Calculated properties

wet-etch Ti-N bond cleavage of Ti(NH₂)₃-NHTi(NH₂)₃ by aqueous H₃PO₄ (cluster model of a nitrogen-rich nitride of Ti), microsolvated by 3 additional H2O, etchant at 1 M, associative route (new group binds the metal first), not the lowest identified by PBE0-D3(BJ)/SMD//B3LYP-D4 (remark: this method missed its lab check; the metal has fewer neighbors than in many solids, so may react far more easily than its film; the metal may hold too few waters; ωB97M-V's barriers on metals are below measured ones; forms with a further bridge, which can be much lower, were left out) -> largest free energy barrier at 25 °C measured from the reactants or any preceding minimum 59.9 kJ mol⁻¹
Si-O bond-breaking step in wet etching of Hf silicate by aqueous HF₂⁻ (cluster model SiF₃-OHf(OH)₃), 3 additional explicit water molecules, 1 M etchant, associative mechanism by PBE0-D3(BJ)/SMD//B3LYP-D4 (remark: this method missed its lab check; the metal has fewer neighbors than in many solids, so may react far more easily than its film; the metal may hold too few waters; forms with a further bridge, which can be much lower, were left out) -> largest free energy barrier at 25 °C measured from the reactants or any preceding minimum 51.4 kJ mol⁻¹, common logarithm of the transition-state theory (TST) rate per bond per second in 1 molar etchant at 25 °C 3.8
HF-induced scission of the Si–O linkage of Si(OH)₃-OH in the aqueous phase, 4 additional explicit water molecules, 1 M etchant, associative mechanism by LC-ωPBE-D3(BJ)/SMD//B3LYP-D4 (remark: this method missed its lab check) -> largest free energy barrier at 25 °C measured from the reactants or any preceding minimum 63.4 kJ mol⁻¹, common logarithm of the transition-state theory (TST) rate per bond per second in 1 molar etchant at 25 °C 1.7
Ge-H cleavage, GeH(SiH₃)₂-H cluster for SiGe, F⁻ with NH₄⁺, aqueous, adduct-free direct pathway, 1 M etchant as a preformed complex, 3 added explicit waters by r²SCAN-D4/SMD//B3LYP-D4 (remark: this method missed its lab check; ωB97M-V's barriers for Ge and SiGe are far above those from measured etch rates) -> largest free energy barrier at 25 °C measured from the reactants or any preceding minimum 132.5 kJ mol⁻¹, log10 of the reaction rate per bond in 1/s from the Eyring equation at 25 °C with the preassociated etchant complex at 1 M -10.4
HF-induced splitting of Ga(NH₂)₂(NH₃)-NHGa(NH₂)₂(NH₃) (GaN model cluster) at its Ga–N bond with H₃O⁺ as co-reactant under aqueous conditions, pathway with the new ligand coordinating to the metal first, 3 additional explicit waters, preformed etchant complex at 1 mol/L by ωB97M-V/C-PCM//B3LYP-D4 (remark: this method missed its lab check; the metal has fewer neighbors than in many solids, so may react far more easily than its film; the metal may hold too few waters; ωB97M-V's barriers on metals are below measured ones; forms with a further bridge, which can be much lower, were left out) -> largest free energy barrier at 25 °C measured from the reactants or any preceding minimum 69.8 kJ mol⁻¹, log10 of the reaction rate per bond in 1/s from the Eyring equation at 25 °C with the preassociated etchant complex at 1 M 0.6
aqueous WO₂(OH)-OWO₂OH + HF reaction (W–O cleavage, WO₃ cluster model), pathway with the entering group first bound to the metal, at 1 M etchant with 4 more explicit waters by r²SCAN-D4/SMD//B3LYP-D4 (remark: this method missed its lab check; the metal has fewer neighbors than in many solids, so may react far more easily than its film; the metal may hold too few waters; ωB97M-V's barriers on metals are below measured ones; forms with a further bridge, which can be much lower, were left out) -> largest free energy barrier at 25 °C measured from the reactants or any preceding minimum 53.3 kJ mol⁻¹, common logarithm of the transition-state theory (TST) rate per bond per second in 1 molar etchant at 25 °C 3.5
aqueous Al(OH)₂(H₂O)-NHAl(OH)₂(H₂O) + HCl reaction (Al–N cleavage, AlN cluster model), adduct-free direct pathway, 1 M etchant as a preformed complex, 3 added explicit waters by ωB97M-V/SMD//B3LYP-D4 (remark: this method missed its lab check; the metal has fewer neighbors than in many solids, so may react far more easily than its film; the metal may hold too few waters; ωB97M-V's barriers on metals are below measured ones; forms with a further bridge, which can be much lower, were left out) -> largest free energy barrier at 25 °C measured from the reactants or any preceding minimum 61.8 kJ mol⁻¹, log10 of the reaction rate per bond in 1/s from the Eyring equation at 25 °C with the preassociated etchant complex at 1 M 2.0
Ga–O bond cleavage in GaCl₂(H₂O)-OGa(OH)₂(H₂O) (a cluster model of Ga₂O₃) by HF₂⁻ in aqueous solution, pathway with the entering group first bound to the metal, at 1 M etchant with 3 more explicit waters by ωB97M-V/C-PCM//B3LYP-D4 (remark: this method missed its lab check; another path, with a much lower barrier, may be taken instead; the metal has fewer neighbors than in many solids, so may react far more easily than its film; the metal may hold too few waters; ωB97M-V's barriers on metals are below measured ones; forms with a further bridge, which can be much lower, were left out) -> largest free energy barrier at 25 °C measured from the reactants or any preceding minimum 43.7 kJ mol⁻¹, common logarithm of the transition-state theory (TST) rate per bond per second in 1 molar etchant at 25 °C 5.1
NH₃-assisted hydrolysis of the Ge–Si bond in the SiGe cluster model Ge(SiH₃)₃-SiH₃ in aqueous solution, direct mechanism with no adduct intermediate, 3 additional explicit waters, etchant concentration 1 mol/L by ωB97M-V/C-PCM//B3LYP-D4 (remark: this method missed its lab check; ωB97M-V's barriers for Ge and SiGe are far above those from measured etch rates) -> largest free energy barrier at 25 °C measured from the reactants or any preceding minimum 189.5 kJ mol⁻¹, common logarithm of the transition-state theory (TST) rate per bond per second in 1 molar etchant at 25 °C -20.4
hydrolytic breaking of the Si-Si bond by aqueous acid (H₃O⁺) in silicon modeled as the cluster Si(SiH₃)₂F-SiH₃, plus 3 explicit H2O, etchant conc. 1 M, proceeding directly with no adduct on a path other than the lowest found by r²SCAN-D4/SMD//B3LYP-D4 (remark: this method missed its lab check; probably too high, as the hydronium must stay beside the bond) -> largest free energy barrier at 25 °C measured from the reactants or any preceding minimum 162.3 kJ mol⁻¹
the aqueous cleavage of the Si-H bond of SiH(NH2)2-H (a cluster model of hydrogen-rich nitride or polysilazane) by HF, 3 further explicit waters, etchant at 1 mol/L, associative path by ωB97M-V/C-PCM//B3LYP-D4 (remark: this method missed its lab check; probably overstates the barrier, as another protonated group would leave first) -> largest free energy barrier at 25 °C measured from the reactants or any preceding minimum 88.2 kJ mol⁻¹, common logarithm of the transition-state theory (TST) rate per bond per second in 1 molar etchant at 25 °C -2.7
aqueous-phase oxidative attack of H₂O₂ on the Ge–Ge bond of a Ge(OH)₂F-GeH₃ cluster representing germanium, explicit solvation by 3 extra waters, 1 molar etchant, oxidation in more than one elementary step by ωB97M-V/SMD//B3LYP-D4 (remark: this method missed its lab check; ωB97M-V's barriers for Ge and SiGe are far above those from measured etch rates) -> largest free energy barrier at 25 °C measured from the reactants or any preceding minimum 115.6 kJ mol⁻¹, common logarithm of the transition-state theory (TST) rate per bond per second in 1 molar etchant at 25 °C -7.5, base-10 logarithm of the second-order rate constant per bond in L/(mol·s) from the Eyring equation at 25 °C and infinite dilution -7.5